We ran WC on Sc2Te3(010) surface (P2_1/m) (d_slab = 4.1 Å) and found that its CBM depth below vacuum is 4.31 eV.
We ran HSE06 on KRhTe2(10-10) surface (P-3m1) (d_slab = 14.1 Å) and found that its CBM depth below vacuum is 3.49 eV.
When a neutral Tl vacancy defect (Vac_Tl) in Rb2KTlI4 (P2/m) (relative to the pure elements, supercell of 32 atoms) is calculated with HSE06 (remark: doubtful: it includes the strain energy of another functional's geometry), the formation energy E_f is 2.60 eV.
When Ta2CrFe (Fm-3m) is calculated with PBEsol, the density of states within about 0.4 eV of the Fermi energy is 0.690 states/eV per atom.
We ran TASK on a Li dopant on a Ge site (Li_Ge) in Ti5Ge3 (P6_3/mcm) (dopant: Li, 16.7%) and found that its density of states within about 0.4 eV of the Fermi energy is 0.714 states/eV per atom.
We ran HSE06 on FeCo3Ni3 (P6_3/m) and found that its net magnetization is 1.50 μ_B/atom.
We ran r²SCAN on NaHgSe(010) surface (C2/m) (d_slab = 8.0 Å) and found that its CBM depth below vacuum is 3.10 eV.
We ran HSE06 on the (110) surface of Mg3Au2In (Pmc21) (7.9 Å film) and found that its work function Φ is 3.91 eV.